Calculated properties

When HfTaW2Si4C8 (Cm) is calculated with GGA-PBEsol, the volume is 12.0 Å³/atom.